CsTi2As2H in P4/mmm
functional: DFT-PBEsol
formation enthalpy: -0.7 eV per atom

orthorhombic CaPbO₃ in Cmcm, No. 63
functional: DFT-r2SCAN
formation enthalpy: -1.9 eV per atom

orthorhombic PbSnS₂ in Pmc2₁, No. 26
functional: vdW-DF-cx
formation enthalpy: -0.5 eV per atom

rhombohedral GePBr₇ in R3m, No. 160
functional: r²SCAN+rVV10
formation enthalpy: -0.5 eV per atom

trigonal KY₂S₃ in P3̄m1, No. 164
functional: r²SCAN+rVV10
formation enthalpy: -2.2 eV per atom

TmZn3 in Pnma
functional: DFT-r2SCAN
formation enthalpy: -0.4 eV per atom

tetragonal Na₂HgSiTe₄ in I4̄2m, No. 121
functional: DFT-HSE06
formation enthalpy: -0.5 eV per atom

tetragonal Yb₄Sb₂S in I4̄2d, No. 122
functional: DFT-r2SCAN
formation enthalpy: -1.4 eV per atom

monoclinic LiSn₂Se₃ in C2/c, No. 15
functional: r²SCAN+rVV10
formation enthalpy: -0.7 eV per atom

trigonal Li₂VP₂ in P3̄m1, No. 164
functional: DFT-r2SCAN
formation enthalpy: -0.6 eV per atom

orthorhombic Cs₂Na₃(CN₂)₂(N₃) in Fmm2, No. 42
functional: DFT-PBEsol
formation enthalpy: -0.4 eV per atom

tetragonal Ti₄RhN₂ in I4/mmm, No. 139
functional: DFT-r2SCAN
formation enthalpy: -1.4 eV per atom